crystal & symmetry & case & theory & computed min. direct gap [eV] \\
\hline
SNF & P-42$_1$c & under 4 GPa & PBEsol+D3 & 3.471 \\